{"formula": "α-quartz silicon dioxide", "sg": "P3221", "case": "As on the Si site neighboring As on the Si site", "xc": "DFT-HSE06", "remark": "the host may rearrange around As_Si–As_Si(0)", "binding energy (positive if they attract) (As_Si(-1) + As_Si(+1) → As_Si–As_Si(0)) [eV]": 2.00}